When Pb2B5O9I (space group Pnn2) is calculated with DFT (r2SCAN), the calculated SOC-corrected minimum direct gap is 2.98 eV.
When CsNa3Hg4F12 (space group Im-3) is calculated with DFT (r2SCAN), the calculated SOC-corrected minimum direct gap is 1.58 eV.
We ran r2SCAN+rVV10 on K3CuTe2 (space group R-3c) and found that its calculated SOC-corrected minimum direct gap is 2.37 eV.
We ran r2SCAN+rVV10 on RbTlPdBr4 (space group Pmmm) and found that its calculated SOC-corrected minimum direct gap is 1.27 eV.
When CsAuC2 (space group P4/mmm) is calculated with DFT (r2SCAN), the calculated SOC-corrected minimum direct gap is 1.74 eV.
When Rb4RaCl6 (space group Cmcm) is calculated with r2SCAN+rVV10, the calculated SOC-corrected minimum direct gap is 5.28 eV.
When C14H15Cl2HgN3 (space group P-1) is calculated with r2SCAN+rVV10, the calculated SOC-corrected minimum direct gap is 1.93 eV.
When C7H5IO (space group P21/c) is calculated with r2SCAN+rVV10, the calculated SOC-corrected minimum direct gap is 2.67 eV.
When NaTl2PaSe4 (space group P2/m) is calculated with r2SCAN+rVV10, the calculated SOC-corrected minimum direct gap is 0.93 eV.
We ran DFT (r2SCAN) on NaLiPtO3 (space group P21/m) and found that its calculated SOC-corrected minimum direct gap is 2.10 eV.
We ran DFT (r2SCAN) on Na2SbO(OH)5 (space group P-1) and found that its calculated SOC-corrected minimum direct gap is 4.26 eV.
When Li3PtSc3O8 (space group R-3m) is calculated with DFT (r2SCAN), the calculated SOC-corrected minimum direct gap is 2.46 eV.
When LaPaN2Se (space group I4mm) is calculated with DFT (r2SCAN), the calculated SOC-corrected minimum direct gap is 1.70 eV.
When Cs2RbSbBr6 (space group P21/c) is calculated with r2SCAN+rVV10, the calculated SOC-corrected minimum direct gap is 3.08 eV.
When Tl5IBr4 (space group I4/mmm) is calculated with r2SCAN+rVV10, the calculated SOC-corrected minimum direct gap is 1.62 eV.
When RaPdO2 (space group Cmcm) is calculated with DFT (r2SCAN), the calculated SOC-corrected minimum direct gap is 1.26 eV.
We ran DFT (r2SCAN) on ThNH (space group F-43m) and found that its calculated SOC-corrected minimum direct gap is 3.01 eV.
We ran DFT (r2SCAN) on Na2Sb4O7 (space group C2/c) and found that its calculated SOC-corrected minimum direct gap is 3.58 eV.
We ran r2SCAN+rVV10 on NaTlBeI4 (space group P21/m) and found that its calculated SOC-corrected minimum direct gap is 2.99 eV.
When TaSb3O8 (space group P1) is calculated with DFT (r2SCAN), the calculated SOC-corrected minimum direct gap is 2.59 eV.
We ran DFT (r2SCAN) on Sr2BiAlO6 (space group P21/c) and found that its calculated SOC-corrected minimum direct gap is 1.55 eV.
When Na2PtBr4 (space group I4/mmm) is calculated with r2SCAN+rVV10, the calculated SOC-corrected minimum direct gap is 1.57 eV.
We ran r2SCAN+rVV10 on KBiSnBr6 (space group P42nm) and found that its calculated SOC-corrected minimum direct gap is 1.71 eV.
We ran r2SCAN+rVV10 on Cs2BaPbBr6 (space group P21/c) and found that its calculated SOC-corrected minimum direct gap is 3.42 eV.
When Hg5O4Cl2 (space group Ibam) is calculated with DFT (r2SCAN), the calculated SOC-corrected minimum direct gap is 0.68 eV.
When BaCaAuN (space group Cmcm) is calculated with DFT (r2SCAN), the calculated SOC-corrected minimum direct gap is 0.17 eV.
We ran r2SCAN+rVV10 on Ra2P2S6 (space group P21/c) and found that its calculated SOC-corrected minimum direct gap is 3.61 eV.
When TaOBrCl2 (space group C2/m) is calculated with r2SCAN+rVV10, the calculated SOC-corrected minimum direct gap is 2.98 eV.
When Tl4InCl5 (space group I4) is calculated with r2SCAN+rVV10, the calculated SOC-corrected minimum direct gap is 2.23 eV.
We ran r2SCAN+rVV10 on TlBaSCl (space group R3m) and found that its calculated SOC-corrected minimum direct gap is 2.86 eV.
When Y4Te3Se2S2 (space group C2/m) is calculated with r2SCAN+rVV10, the calculated SOC-corrected minimum direct gap is 1.59 eV.
When LiH2SeI (space group Pmma) is calculated with r2SCAN+rVV10, the calculated SOC-corrected minimum direct gap is 3.63 eV.